Computed values

formula & case & theory & remark & initial-state O 1s core-level binding energy shift relative to the O average in the defect-free film [eV] & initial-state oxygen 1s core-electron binding energy minus that of the same atom without the defect [eV] \\
\hline
glassy InGaZnO$_4$ & O atom (bonded to 2 In, 1 Ga and 1 Zn; to 2 In and 1 Ga without the defect; 2.85 Å from the defect) at interstitial H (charge -1; as a hydroxyl; nearest metals In at 2.4 Å, Zn at 2.5 Å, Ga at 2.6 Å, Zn at 2.9 Å and In at 3.0 Å) & r²SCAN & not checked against measurements; a learned potential made the glass; the structure isn't a minimum in HSE06; it may ionize in a larger cell; metals trap two of the electrons, and in HSE06 such forms are almost never as stable as charge +1; without the cell's charged background, about 0.2 eV higher per unit of positive charge; with the core hole its sign may differ & -0.62 & -0.27 \\